{"formula": "CoNiPd", "sg": "I4mm", "xc": "r2SCAN", "unscreened Drude ħω_p [eV]": 6.51, "minimum unscreened ħω_p over polarizations [eV]": 5.70, "plasmonic figure of merit −ε′/ε″ at 633 nm": 0.78, "solar-weighted absorptance of an optically thick sample [%]": 27, "daylight transmission at 10 nm thickness [%]": 21, "spectral width of the hyperbolic regime [eV]": 0.00}
{"formula": "Ga8Ag3Ca3", "sg": "No. 71", "xc": "r2SCAN", "real part of the dielectric function at 633 nm": -3.1, "imaginary part of the dielectric function at 633 nm": 31}